Calculated properties

According to rev-vdW-DF2, the band of the Si-N stretch of NH bonded to Ru and Si (one mode per cell) at the reacting site after the step N-H* + RuCp2 → N-Ru(C5H5)* + CpH on β-Si3N4(0001) surface terminated with 6.0 NH2 and 6.0 NH per nm² (1.5 nm² supercell) (remark: not checked against measurements; the product may have lower forms) has an infrared intensity (per cell, field normal to the surface) of 43 km/mol.
At the r2SCAN+rVV10 level, the band of the antisymmetric Si-C stretch of CH3 bonded to Si (mixed with the rock of CH3 bonded to Si; one mode per cell) at the reacting site before the step O-SiMe3* + ZnEt2 → O-ZnEt* + SiMe3Et (earlier: SiMe3(NMe2) binds at O-H and loses NMe2 as HNMe2) on α-cristobalite SiO2(101) with 4.9 single silanols per nm² (1.6 nm² cell) (remark: not checked against measurements; less sure, as it couples to atoms that were held) shows an infrared intensity (per cell, field normal to the surface) of 0.1 km/mol.